Calculated properties

According to r2SCAN+D3(BJ), a 2D form of Ga3 In3 S2 Se4 in Cm (1 layer) has an IP of 6.18 eV.
At the DFT (r2SCAN) level, a (101̄0) slab of w-BN in P6₃mc (8.8 Å film) shows an IP of 6.56 eV.